Computed values

Crystal & Symmetry & System & Functional & Result \\
\hline
rhombohedral CuScOS & R-3m, #166 & N dopant on an O site, substitution level 1/8 & r2SCAN & lattice constant a 3.619 Å; lattice constant c 29.07 Å; mean distance from the doped site to its 4 nearest neighbours 2.086 Å; change in volume per atom 0.986 % \\
tetragonal Pt$_{9}$Cr$_{2}$Ti & P4/mmm, #123 & Fe dopant on a Cr site, substitution level 1/8 & PBEsol & lattice constant a 3.878 Å; lattice constant c 11.62 Å; mean distance from the doped site to its 12 nearest neighbours 2.739 Å; change in volume per atom -0.002 % \\
HfSe3 & P21/m & Rh substituting for Hf, 1 in 8 & r²SCAN+D3(BJ) & lattice constant a 5.407 Å; lattice constant b 3.679 Å; lattice constant c 9.431 Å; mean distance from the doped site to its 8 nearest neighbours 2.701 Å; change in volume per atom -1.397 % \\
monoclinic Al$_{2}$Te$_{2}$ClI & Cm, #8 & - & r²SCAN+D3(BJ) & lattice constant a 15.80 Å; lattice constant b 4.085 Å; lattice constant c 6.466 Å \\
rhombohedral Al$_{2}$ZnAu$_{4}$La & R-3m, #166 & Ga dopant on a Zn site, substitution level 1/4 & r2SCAN & lattice constant a 4.398 Å; lattice constant c 27.72 Å; mean distance from the doped site to its 8 nearest neighbours 2.716 Å; change in volume per atom 0.346 % \\
cubic TiC & - & Ge dopant on a C site, substitution level 1/27 & r2SCAN & lattice constant a 4.361 Å; mean distance from the doped site to its 6 nearest neighbours 2.356 Å; change in volume per atom 2.316 % \\
CuSiP2 & I-42d & - & r2SCAN & lattice constant a 5.258 Å; lattice constant c 10.26 Å; density 3.597 g/cm³; mean distance to the nearest neighbour 2.256 Å; mean distance from Cu to its 4 nearest neighbours 2.254 Å \\
Sr5Pb3F & Fmmm & - & r2SCAN & lattice constant a 12.34 Å; lattice constant b 12.34 Å; lattice constant c 15.95 Å \\